First-principles data

Re₂B [#194] | r2SCAN | formation energy per atom: -0.23 eV/atom
GaMn₆TbGe₅ [#187] | r2SCAN | mass per unit volume: 7.67 g/cc | E_compound − E_competing phases: 43 meV per atom | DOS(EF): 0.55 per eV per atom